Relaxed structures from a DFT study of interstitial O near the interface of SiO2 on Si0.5Ge0.5(001) strained to Si

They can include metastable forms and reference structures, such as a clean host or a free molecule. Learned potentials proposed many of the starting structures, and made any amorphous part.

A periodic cell (Ge44H6O70Si89, charge -2), relaxed in r2SCAN:
209
Lattice="10.8886 0 0 0 10.8886 0 0.5626 0.159 30.5215" pbc="T T T"
O 2.876 8.14 0.152
O 8.388 2.656 0.267
Si 4.364 4.123 0.639
Si 1.708 7.07 0.624
Si 1.308 1.204 0.708
Si 9.137 9.077 0.735
Si 3.938 9.305 0.659
Si 7.282 1.541 0.783
Si 7.497 7.329 0.763
Si 9.46 3.758 0.876
Si 2.791 5.369 1.893
Ge 5.694 2.77 2.046
Si 8.305 5.472 1.998
Ge 0.13 8.206 1.969
Ge 5.621 8.201 1.957
Si 2.796 10.849 2.019
Si 8.274 10.793 2.107
Ge 0.112 2.594 2.196
Ge 4.202 6.734 3.317
Ge 4.21 1.353 3.371
Si 1.529 4.051 3.413
Ge 9.707 6.761 3.433
Si 1.478 9.519 3.442
Si 7.005 4.127 3.463
Si 6.882 9.527 3.488
Ge 9.614 1.221 3.562
Si 2.865 8.136 4.75
Si 2.881 2.728 4.798
Si 8.304 2.725 4.845
Ge 5.546 5.392 4.828
Si 8.301 8.159 4.796
Ge 0.16 5.361 4.861
Ge 0.131 10.767 4.938
Ge 5.528 10.86 4.878
Ge 1.538 1.341 6.221
Si 4.189 4.044 6.24
Ge 1.56 6.778 6.225
Ge 6.966 6.777 6.204
Si 4.153 9.462 6.22
Ge 6.956 1.359 6.256
Si 9.647 4.021 6.252
Si 9.603 9.442 6.282
Si 2.861 5.374 7.646
Si 8.277 5.362 7.603
Ge 5.574 8.147 7.623
Si 2.827 10.805 7.615
Si 8.281 10.821 7.65
Ge 0.141 2.693 7.658
Ge 5.571 2.734 7.665
Ge 11.023 8.125 7.654
Ge 4.159 1.306 9.002
Si 1.529 4.028 9.044
Ge 9.614 6.715 9.017
Si 1.506 9.489 9.047
Si 6.948 9.476 9.037
Ge 9.629 1.301 9.073
Si 6.972 4.06 9.062
Ge 4.205 6.751 9.062
Si 2.854 2.678 10.44
Ge 10.991 5.322 10.418
Si 8.299 8.12 10.413
Si 2.852 8.158 10.437
Ge 5.526 10.802 10.393
Si 8.288 2.708 10.464
Ge 5.595 5.367 10.497
Ge 11.028 10.801 10.49
Ge 6.897 1.288 11.792
Ge 1.505 6.72 11.773
Si 9.63 9.42 11.836
Si 4.155 9.526 11.85
Ge 1.546 1.311 11.901
Si 4.201 3.975 11.855
Si 9.654 4.013 11.882
Ge 6.999 6.776 11.894
Si 8.229 10.767 13.135
Si 2.829 5.335 13.167
Ge 11.027 8.064 13.223
Ge 5.574 8.238 13.21
Ge 5.529 2.609 13.295
Ge 11.02 2.668 13.307
Si 8.332 5.347 13.288
Si 2.859 10.818 13.357
Ge 4.124 6.816 14.475
Ge 9.5 1.234 14.556
Si 7.006 3.914 14.59
Si 1.559 4.046 14.661
Ge 9.65 6.767 14.729
Si 1.495 9.388 14.656
Si 6.928 9.566 14.664
Ge 4.158 1.291 14.894
Ge 5.665 5.48 15.671
Si 10.838 10.652 15.849
Si 8.184 8.16 16.018
Si 8.135 2.474 16.089
Ge 11.075 5.343 16.114
Si 2.914 8.109 16.074
Si 2.975 2.927 16.236
Ge 5.654 10.825 16.285
O 0.96 0.803 16.624
Ge 7.332 6.27 17.149
Si 9.887 3.579 17.182
Si 4.281 4.53 17.243
Si 1.851 6.497 17.397
Si 9.361 9.663 17.378
Si 4.498 9.139 17.526
Si 0.661 1.998 17.685
O 2.169 2.628 17.679
O 3.104 5.529 17.839
Si 7.051 0.846 18.088
O 8.457 10.857 18.072
O 5.207 4.039 18.496
H 3.623 9.84 18.521
H 9.519 4.019 18.551
O 10.14 8.912 18.615
Si 5.94 7.473 18.653
O 1.18 7.077 18.778
O 7.133 2.289 18.93
O 11.159 1.255 19.077
O 6.192 10.841 19.278
Si 6.417 3.635 19.483
Si 10.752 7.692 19.476
O 9.651 6.516 19.679
O 7.451 4.861 19.801
O 4.819 6.95 19.795
O 7.232 7.629 19.768
Si 8.123 6.31 20.183
Si 10.893 1.368 20.647
Si 5.749 10.643 20.808
O 5.718 3.299 20.903
O 11.22 8.303 20.918
O 9.311 1.278 21.036
O 0.606 2.78 21.135
O 5.073 9.204 21.152
O 4.664 0.873 21.263
Si 4.744 7.619 21.266
O 0.716 10.965 21.351
O 3.184 2.962 21.634
Si 4.683 2.409 21.744
O 1.704 5.116 21.811
O 8.233 6.293 21.813
O 7.039 10.868 21.768
O 3.243 7.362 21.864
Si 10.983 9.568 21.889
Si 1.719 3.495 22.047
Si 8.571 0.282 22.084
O 9.384 9.769 22.098
O 5.728 6.892 22.342
Si 2.483 6.217 22.704
Si 7.07 6.214 22.917
O 5.218 2.523 23.28
O 0.754 9.29 23.342
O 6.871 4.659 23.351
O 8.661 0.965 23.55
O 1.31 3.098 23.562
O 3.577 5.369 23.574
O 1.482 6.841 23.812
Si 6.131 3.493 24.187
O 7.513 7.059 24.232
H 1.76 3.514 24.303
Si 0.683 8.098 24.419
O 10.049 7.663 24.704
Si 8.075 1.224 25.014
O 7.163 2.562 25.021
Si 3.877 5.159 25.135
O 5.184 4.237 25.275
Si 8.642 7.262 25.355
O 7.226 10.802 25.489
O 2.603 4.349 25.756
O 1.334 8.578 25.814
O 4.086 6.586 25.85
O 9.33 1.481 26.011
O 8.81 5.841 26.133
O 5.571 8.78 26.239
H 2.787 10.597 26.298
O 8.159 8.452 26.362
Si 6.977 9.56 26.5
O 0.771 2.689 26.67
Si 4.608 7.667 26.93
Si 2.154 9.427 26.917
Si 2.034 3.606 27.076
Si 10.171 2.232 27.155
O 3.316 8.448 27.528
O 9.396 3.606 27.564
Si 9.018 5.188 27.59
O 3.191 2.683 27.72
O 5.38 4.161 27.95
O 6.934 10.189 27.993
O 1.651 4.762 28.125
O 5.437 6.84 28.063
O 1.135 9.943 28.071
O 5.372 1.456 28.27
O 10.22 6.031 28.302
O 10.367 1.153 28.357
O 7.648 5.368 28.419
Si 4.594 2.852 28.499
Si 6.059 5.462 28.649
Si 6.155 0.254 29.035
Si 0.632 5.514 29.119
Si 11.03 10.736 29.073
O 9.918 9.709 29.669
O 1.46 6.715 29.804
H 7.743 7.284 29.854
O 5.095 10.234 29.857
O 7.246 0.954 29.983
O 4.377 3.163 30.078
H 2.439 2.229 30.196
O 10.981 4.438 30.182
O 5.753 5.386 30.244
O 0.929 0.303 30.404

A periodic cell (Ge44H6O70Si89), relaxed in r2SCAN:
209
Lattice="10.8886 0 0 0 10.8886 0 0.5626 0.159 30.5215" pbc="T T T"
O 2.853 8.149 0.146
O 8.369 2.664 0.259
Si 4.383 4.148 0.628
Si 1.677 7.074 0.584
Si 3.919 9.316 0.629
Si 1.297 1.243 0.71
Si 9.128 9.114 0.73
Si 7.267 1.545 0.767
Si 9.44 3.782 0.832
Si 7.489 7.352 0.755
Si 2.783 5.387 1.874
Ge 5.606 8.223 1.946
Si 8.299 5.493 1.992
Ge 0.122 8.227 1.956
Si 2.785 10.868 2.007
Ge 5.703 2.798 2.052
Si 8.261 10.817 2.118
Ge 0.083 2.628 2.187
Ge 4.19 6.754 3.312
Ge 4.2 1.379 3.36
Si 1.519 4.073 3.403
Ge 9.699 6.786 3.428
Si 1.472 9.539 3.436
Si 7.007 4.152 3.476
Si 6.866 9.544 3.489
Ge 9.598 1.255 3.569
Si 2.873 2.752 4.798
Ge 5.539 5.42 4.838
Si 2.859 8.161 4.753
Si 8.292 8.181 4.801
Si 8.298 2.753 4.869
Ge 0.154 5.388 4.857
Ge 0.124 10.794 4.936
Ge 5.513 10.886 4.875
Ge 1.533 1.365 6.231
Si 4.177 4.07 6.25
Ge 1.552 6.802 6.229
Ge 6.961 6.807 6.226
Si 4.141 9.495 6.229
Ge 6.937 1.38 6.266
Si 9.649 4.053 6.266
Si 9.595 9.47 6.287
Si 8.283 5.39 7.628
Ge 5.564 8.19 7.64
Si 2.819 10.834 7.638
Ge 0.146 2.726 7.674
Ge 5.555 2.757 7.684
Si 2.853 5.405 7.66
Ge 11.021 8.154 7.661
Si 8.27 10.85 7.659
Ge 4.143 1.334 9.044
Ge 9.633 6.739 9.046
Ge 9.625 1.331 9.078
Si 1.531 4.058 9.073
Si 6.97 4.078 9.073
Ge 4.194 6.789 9.075
Si 1.502 9.509 9.069
Si 6.932 9.522 9.065
Si 8.293 8.149 10.407
Si 2.847 2.722 10.49
Si 8.293 2.735 10.483
Ge 5.589 5.395 10.492
Ge 11.024 5.363 10.475
Si 2.848 8.188 10.474
Ge 11.011 10.826 10.498
Ge 5.519 10.852 10.456
Si 9.604 9.443 11.834
Ge 1.52 1.325 11.924
Ge 6.896 1.362 11.856
Si 4.208 4.04 11.888
Si 9.644 4.049 11.906
Ge 1.54 6.753 11.867
Ge 6.984 6.81 11.881
Si 4.143 9.553 11.898
Si 8.179 10.748 13.15
Ge 10.983 8.101 13.242
Ge 5.572 8.23 13.235
Ge 11.026 2.738 13.348
Si 2.906 5.383 13.28
Si 8.352 5.431 13.288
Ge 5.537 2.713 13.363
Si 2.84 10.859 13.391
Ge 9.541 1.119 14.55
Ge 4.265 6.817 14.649
Si 1.612 4.053 14.716
Si 6.981 4.108 14.678
Si 1.458 9.401 14.652
Si 6.925 9.51 14.704
Ge 9.659 6.775 14.788
Ge 4.177 1.349 14.885
Si 8.553 2.822 15.805
Si 2.865 8.152 16.044
Si 10.898 10.673 15.959
Ge 11.162 5.401 16.123
Ge 5.827 5.619 16.084
Si 8.291 8.23 16.113
Ge 5.657 10.857 16.208
Si 3.049 2.955 16.283
O 1.044 0.91 16.547
Si 10.13 3.615 17.301
Si 4.272 4.56 17.404
Si 1.875 6.576 17.444
Si 4.123 9.507 17.464
Si 9.381 9.751 17.503
Ge 7.039 6.988 17.685
Si 0.819 1.961 17.763
O 2.314 2.598 17.757
O 3.083 5.577 17.914
Si 6.854 0.726 18.14
H 3.178 10.444 18.137
O 8.325 10.878 18.073
O 7.133 2.352 18.261
H 9.541 4.026 18.577
O 5.107 4.023 18.686
O 1.176 7.22 18.756
O 10.039 8.949 18.764
Si 5.486 8.232 18.899
O 11.23 1.111 19.04
O 5.838 0.453 19.343
Si 6.471 3.43 19.328
O 7.648 4.523 19.54
O 9.689 6.409 19.515
Si 10.713 7.672 19.517
Si 8.1 6.072 19.704
O 6.458 9.123 19.831
O 4.681 7.206 19.908
Si 11.011 1.194 20.651
O 6.06 2.891 20.768
Si 5.748 10.426 20.817
O 9.425 1.159 21.003
O 11.132 8.128 21.001
O 0.824 2.568 21.092
O 7.796 6.469 21.251
O 0.803 10.754 21.282
O 3.437 3.025 21.364
O 4.729 0.725 21.471
Si 4.522 7.68 21.474
O 4.749 9.263 21.553
Si 4.849 2.287 21.685
O 7.118 10.781 21.658
O 1.671 4.917 21.888
O 3.026 7.254 21.941
Si 1.963 3.306 21.975
Si 11.024 9.437 21.953
Si 8.609 0.207 22.066
O 9.45 9.713 22.194
O 5.542 6.864 22.442
Si 7.016 6.267 22.668
Si 2.375 6.057 22.795
O 7 4.698 23.101
O 5.277 2.665 23.21
O 0.868 9.155 23.356
O 8.66 0.957 23.494
O 1.761 2.711 23.465
O 3.545 5.283 23.607
O 1.365 6.647 23.911
O 7.7 7.08 23.894
Si 6.259 3.611 24.06
H 2.217 3.115 24.209
Si 0.715 8.009 24.479
O 10.063 7.711 24.77
O 7.273 2.666 24.902
Si 8.081 1.264 24.954
Si 3.967 5.154 25.148
O 5.406 4.436 25.173
Si 8.597 7.278 25.219
O 7.159 10.896 25.453
O 2.809 4.211 25.803
O 1.397 8.503 25.846
O 4.043 6.602 25.853
O 9.345 1.468 25.955
O 8.68 5.872 26.046
O 8.024 8.466 26.175
O 5.481 8.842 26.2
H 2.779 10.584 26.307
Si 6.902 9.612 26.413
O 0.787 2.696 26.616
Si 4.582 7.691 26.92
Si 2.157 9.415 26.939
Si 10.177 2.248 27.087
Si 2.057 3.578 27.081
O 9.39 3.63 27.452
Si 8.971 5.202 27.489
O 3.313 8.453 27.589
O 3.119 2.634 27.853
O 5.285 4.178 27.928
O 6.917 10.192 27.938
O 5.455 6.862 28.022
O 1.622 4.787 28.056
O 1.104 9.941 28.062
O 10.183 6.043 28.203
O 10.363 1.191 28.318
O 5.384 1.471 28.261
O 7.62 5.328 28.368
Si 4.572 2.842 28.521
Si 6.034 5.463 28.601
Si 6.157 0.248 29.001
Si 0.588 5.532 29.041
Si 11.022 10.78 29.045
O 9.907 9.773 29.682
O 1.412 6.718 29.778
O 5.095 10.23 29.834
H 7.742 7.275 29.85
O 7.239 0.927 29.987
O 4.434 3.136 30.114
O 10.926 4.466 30.121
O 5.745 5.402 30.209
H 2.453 2.325 30.268
O 0.944 0.363 30.363

A periodic cell (Ge44H6O70Si89, charge +1, net moment 1 μB), relaxed in HSE06:
209
Lattice="10.8886 0 0 0 10.8886 0 0.5626 0.159 30.5215" pbc="T T T"
O 2.864 8.135 0.166
O 8.376 2.656 0.286
Si 4.403 4.146 0.647
Si 1.693 7.06 0.603
Si 1.304 1.227 0.709
Si 3.925 9.303 0.652
Si 7.28 1.534 0.789
Si 7.506 7.338 0.777
Si 9.139 9.1 0.752
Si 9.448 3.766 0.863
Si 2.808 5.387 1.888
Si 8.315 5.485 2.01
Ge 0.135 8.217 1.968
Ge 5.625 8.218 1.956
Si 2.784 10.852 2.013
Ge 5.715 2.788 2.067
Si 8.279 10.808 2.131
Ge 0.114 2.621 2.195
Ge 4.213 6.753 3.317
Ge 4.204 1.371 3.361
Si 1.543 4.073 3.408
Ge 9.713 6.782 3.439
Si 1.484 9.53 3.444
Si 7.026 4.147 3.481
Si 6.882 9.54 3.496
Ge 9.624 1.25 3.569
Si 2.883 8.164 4.745
Si 2.894 2.756 4.8
Ge 5.564 5.422 4.835
Si 8.309 8.183 4.804
Si 8.328 2.755 4.857
Ge 0.179 5.388 4.858
Ge 0.148 10.794 4.938
Ge 5.527 10.888 4.873
Ge 1.554 1.369 6.229
Ge 6.97 1.384 6.244
Si 4.206 4.076 6.241
Ge 1.581 6.809 6.218
Ge 6.98 6.807 6.228
Si 4.154 9.496 6.222
Si 9.67 4.056 6.259
Si 9.614 9.476 6.279
Si 2.889 5.421 7.641
Si 8.311 5.395 7.62
Ge 0.162 8.164 7.638
Ge 5.578 8.197 7.63
Si 2.843 10.838 7.629
Si 8.297 10.86 7.643
Ge 0.166 2.733 7.664
Ge 5.6 2.766 7.655
Ge 4.2 1.339 9
Si 1.57 4.076 9.032
Ge 9.666 6.756 9.021
Si 6.959 9.529 9.033
Ge 9.641 1.344 9.071
Si 6.999 4.085 9.062
Ge 4.212 6.806 9.081
Si 1.511 9.524 9.054
Si 2.908 2.738 10.409
Ge 11.066 5.38 10.429
Si 8.316 8.165 10.371
Ge 5.57 10.865 10.426
Si 8.315 2.75 10.479
Ge 5.626 5.409 10.479
Si 2.855 8.218 10.466
Ge 11.027 10.838 10.489
Ge 1.591 1.37 11.829
Si 4.237 4.038 11.845
Si 9.579 9.474 11.817
Ge 6.926 1.362 11.859
Si 9.703 4.072 11.855
Ge 1.538 6.782 11.853
Ge 7.044 6.818 11.859
Si 4.178 9.587 11.86
Ge 11.092 2.724 13.238
Si 2.929 5.391 13.212
Ge 10.938 8.117 13.218
Ge 5.603 8.245 13.176
Si 8.218 10.787 13.198
Ge 5.553 2.724 13.344
Si 8.413 5.428 13.258
Si 2.896 10.939 13.321
Ge 9.664 1.222 14.48
Si 1.471 9.494 14.496
Si 7.11 4.039 14.589
Si 1.603 4.092 14.622
Ge 4.316 6.799 14.574
Si 6.868 9.538 14.697
Ge 9.638 6.803 14.823
Ge 4.171 1.413 14.91
Si 2.834 8.189 15.799
Si 8.454 2.659 15.905
Ge 5.949 5.565 15.937
Si 10.963 10.707 15.87
Ge 0.318 5.394 16.101
Si 8.162 8.234 16.13
Si 2.967 3.065 16.261
Ge 5.623 10.882 16.257
O 1.073 0.856 16.659
Si 10.095 3.637 17.229
Si 4.376 4.603 17.287
Si 1.891 6.737 17.338
Si 7.379 1.215 17.369
Si 9.416 9.746 17.354
O 2.25 2.721 17.733
Ge 6.866 6.986 17.741
Si 0.778 2.013 17.754
O 3.503 6.069 17.937
O 8.457 10.971 17.896
Si 4.425 10.194 18.217
H 3.23 0.156 18.356
O 3.883 8.643 18.43
H 9.593 4.052 18.549
O 6.872 2.095 18.645
O 5.088 4.058 18.637
Si 4.662 7.244 18.622
O 1.134 7.204 18.695
O 10.027 8.957 18.652
O 11.219 1.268 19.102
Si 6.358 3.404 19.42
Si 10.653 7.686 19.437
O 5.467 10.444 19.444
O 9.581 6.454 19.464
O 7.577 4.467 19.574
Si 8.017 6.031 19.716
O 4.793 6.876 20.176
Si 10.908 1.277 20.683
O 5.804 2.989 20.855
O 11.07 8.175 20.911
O 9.313 1.202 20.992
Si 5.513 10.496 21.065
O 0.641 2.642 21.244
O 7.734 6.419 21.27
O 0.687 10.811 21.277
O 3.237 3.026 21.541
O 7.032 10.766 21.497
O 4.569 0.786 21.612
O 4.941 9.101 21.631
Si 4.599 7.534 21.66
Si 4.675 2.382 21.834
Si 10.918 9.462 21.889
Si 8.51 0.221 22.015
O 1.571 5.002 21.978
Si 1.765 3.382 22.128
O 3.064 7.272 22.07
O 9.332 9.718 22.1
O 5.598 6.792 22.672
Si 7.097 6.193 22.757
Si 2.324 6.096 22.903
O 7.052 4.625 23.175
O 5.199 2.69 23.322
O 0.746 9.175 23.288
O 8.473 0.922 23.456
O 1.539 2.839 23.623
O 3.473 5.268 23.677
O 7.887 7.026 23.885
O 1.339 6.739 23.992
Si 6.244 3.601 24.153
H 2.008 3.231 24.365
Si 0.717 8.133 24.517
Si 8.042 1.221 24.977
O 7.208 2.609 24.976
O 10.111 7.834 24.972
O 5.401 4.483 25.211
Si 3.934 5.147 25.212
Si 8.655 7.271 25.289
O 7.157 10.841 25.487
O 1.53 8.755 25.738
O 2.799 4.173 25.846
O 9.363 1.458 25.883
O 3.994 6.596 25.896
O 8.746 5.845 26.058
O 7.953 8.402 26.21
O 5.437 8.832 26.237
Si 6.869 9.574 26.465
H 2.921 10.7 26.539
O 0.788 2.659 26.655
Si 4.549 7.676 26.966
Si 2.213 9.501 26.997
Si 10.163 2.212 27.071
Si 2.054 3.539 27.134
O 9.373 3.588 27.434
Si 8.988 5.166 27.508
O 3.28 8.432 27.627
O 3.132 2.605 27.884
O 5.29 4.159 27.943
O 5.439 6.836 28.036
O 6.902 10.171 27.971
O 1.627 4.754 28.092
O 1.083 9.936 28.07
O 10.195 5.995 28.228
O 10.302 1.135 28.281
O 5.398 1.464 28.291
O 7.619 5.319 28.345
Si 4.582 2.829 28.554
Si 6.038 5.444 28.612
Si 6.158 0.239 29.038
Si 0.599 5.504 29.078
Si 10.995 10.768 29.052
O 9.906 9.749 29.701
O 1.426 6.688 29.803
H 7.772 7.25 29.872
O 5.092 10.229 29.861
O 7.248 0.912 30.012
O 4.436 3.143 30.135
O 10.933 4.444 30.15
O 5.771 5.385 30.217
O 0.911 0.398 30.347
H 2.501 2.281 30.273

A periodic cell (Ge44H6O70Si89), relaxed in HSE06:
209
Lattice="10.8886 0 0 0 10.8886 0 0.5626 0.159 30.5215" pbc="T T T"
O 2.882 8.141 0.165
O 8.381 2.658 0.269
Si 4.41 4.129 0.641
Si 1.717 7.063 0.61
Si 3.953 9.302 0.646
Si 1.335 1.2 0.712
Si 7.293 1.524 0.767
Si 7.514 7.33 0.773
Si 9.155 9.082 0.753
Si 9.457 3.758 0.863
Si 2.816 5.377 1.882
Si 8.317 5.477 2.006
Ge 0.147 8.209 1.971
Ge 5.633 8.206 1.954
Si 2.819 10.853 2.018
Ge 5.725 2.775 2.055
Si 8.283 10.8 2.117
Ge 0.113 2.591 2.182
Ge 4.206 6.752 3.315
Ge 4.214 1.377 3.367
Si 1.534 4.063 3.391
Ge 9.709 6.78 3.434
Si 1.486 9.538 3.435
Si 7.017 4.148 3.474
Si 6.879 9.542 3.486
Ge 9.611 1.245 3.567
Si 2.868 8.163 4.74
Si 2.881 2.756 4.79
Ge 0.167 5.378 4.845
Ge 5.551 5.421 4.833
Si 8.3 8.184 4.793
Si 8.312 2.754 4.851
Ge 0.137 10.791 4.932
Ge 5.525 10.885 4.869
Ge 1.533 1.378 6.219
Ge 6.949 1.39 6.242
Si 4.179 4.08 6.235
Si 9.648 4.061 6.249
Ge 1.556 6.807 6.206
Ge 6.96 6.82 6.218
Si 4.135 9.504 6.209
Si 9.594 9.478 6.272
Ge 5.567 2.769 7.648
Si 2.852 5.419 7.635
Si 8.284 5.402 7.607
Ge 5.551 8.208 7.619
Ge 11.02 8.16 7.63
Si 2.819 10.847 7.614
Si 8.27 10.863 7.635
Ge 11.027 2.739 7.656
Ge 4.151 1.359 8.998
Si 1.52 4.087 9.039
Si 6.963 4.097 9.046
Ge 9.623 6.766 9.017
Si 1.486 9.528 9.03
Si 6.913 9.554 9.031
Ge 9.607 1.354 9.055
Ge 4.177 6.811 9.053
Si 2.856 2.751 10.421
Ge 11.004 5.387 10.439
Si 2.822 8.216 10.438
Si 8.258 8.173 10.358
Ge 5.518 10.897 10.429
Si 8.275 2.762 10.459
Ge 5.577 5.418 10.456
Ge 10.997 10.845 10.454
Ge 1.526 1.372 11.826
Si 4.183 4.075 11.842
Ge 1.499 6.794 11.832
Ge 6.975 6.827 11.844
Si 9.538 9.496 11.77
Si 4.13 9.586 11.837
Ge 6.868 1.419 11.856
Si 9.626 4.079 11.868
Si 8.17 10.812 13.137
Ge 11.03 2.736 13.239
Si 2.874 5.418 13.223
Ge 10.88 8.134 13.161
Ge 5.55 8.257 13.168
Si 8.302 5.431 13.265
Si 2.825 10.909 13.295
Ge 5.514 2.806 13.361
Ge 9.541 1.268 14.463
Si 1.368 9.483 14.481
Si 1.559 4.083 14.618
Ge 4.225 6.864 14.583
Si 6.877 9.549 14.64
Si 6.971 4.176 14.72
Ge 9.594 6.799 14.739
Ge 4.133 1.398 14.817
Si 2.709 8.193 15.844
Si 10.867 10.754 15.825
Si 8.329 2.688 15.93
Ge 11.104 5.409 16.04
Ge 5.767 5.74 16.105
Si 8.219 8.259 16.063
Si 2.974 3.011 16.2
Ge 5.596 10.876 16.164
O 0.962 0.963 16.53
Si 10.022 3.662 17.205
Si 3.755 9.755 17.184
Si 4.184 4.623 17.338
Si 1.796 6.62 17.34
Si 9.39 9.779 17.342
Si 7.279 1.198 17.39
H 2.868 10.862 17.589
Si 0.731 2.057 17.699
O 2.234 2.682 17.678
Ge 6.917 7.195 17.766
O 3.03 5.677 17.861
O 8.378 10.967 17.881
H 9.569 4.093 18.536
O 4.017 8.87 18.542
O 4.972 4.005 18.623
O 1.048 7.229 18.645
O 6.761 2.046 18.682
O 9.944 8.977 18.66
O 11.173 1.265 19.036
Si 5.444 8.445 19.148
Si 6.282 3.432 19.366
O 7.508 4.5 19.408
Si 10.605 7.698 19.412
O 9.561 6.449 19.49
Si 7.985 6.041 19.675
O 6.045 9.801 19.845
O 5.138 7.369 20.331
Si 10.936 1.291 20.63
O 5.831 3.124 20.868
O 11.064 8.186 20.882
O 9.358 1.249 21.039
O 0.704 2.659 21.151
O 0.712 10.823 21.232
O 4.68 0.784 21.307
O 7.726 6.295 21.272
Si 5.7 10.425 21.308
O 3.276 2.955 21.569
Si 4.74 2.341 21.755
Si 10.946 9.472 21.848
O 1.663 5.011 21.905
Si 4.745 7.659 21.875
O 7.072 10.986 21.919
Si 8.639 0.298 22.146
Si 1.802 3.385 22.076
O 3.195 7.271 22.091
O 9.365 9.743 22.092
O 5.027 9.229 22.179
Si 7.157 6.099 22.778
O 5.677 6.749 22.82
Si 2.404 6.088 22.857
O 7.082 4.535 23.21
O 0.775 9.174 23.25
O 5.274 2.526 23.272
O 8.83 0.945 23.605
O 1.477 2.885 23.572
O 3.504 5.216 23.656
O 1.4 6.736 23.935
O 8.034 6.915 23.861
Si 6.262 3.477 24.132
H 1.945 3.259 24.322
Si 0.778 8.127 24.47
Si 8.143 1.179 25.038
O 7.243 2.518 24.978
O 10.194 7.812 24.999
O 5.38 4.325 25.191
Si 3.964 5.085 25.186
Si 8.742 7.215 25.28
O 7.246 10.767 25.443
O 1.612 8.767 25.675
O 2.786 4.177 25.84
O 4.083 6.534 25.868
O 9.353 1.419 26.077
O 8.831 5.803 26.077
O 7.992 8.331 26.19
O 5.482 8.794 26.218
Si 6.923 9.522 26.435
H 2.98 10.684 26.569
O 0.809 2.649 26.681
Si 4.593 7.634 26.938
Si 2.258 9.473 26.972
Si 2.077 3.535 27.138
Si 10.21 2.209 27.181
O 9.432 3.591 27.54
Si 9.037 5.166 27.547
O 3.311 8.382 27.587
O 3.17 2.6 27.864
O 5.343 4.137 27.943
O 6.934 10.148 27.937
O 5.468 6.817 28.037
O 1.107 9.895 28.036
O 1.655 4.74 28.113
O 5.424 1.442 28.276
O 10.231 6.016 28.263
O 10.415 1.156 28.4
O 7.654 5.328 28.358
Si 4.617 2.812 28.542
Si 6.071 5.431 28.617
Si 6.192 0.214 29.011
Si 0.634 5.504 29.097
Si 11.069 10.719 29.076
O 9.949 9.721 29.7
O 1.465 6.692 29.804
O 5.129 10.208 29.845
H 7.771 7.259 29.867
O 7.281 0.897 29.981
O 4.449 3.126 30.121
O 10.963 4.451 30.172
O 5.788 5.367 30.218
H 2.477 2.27 30.251
O 1.027 0.271 30.374
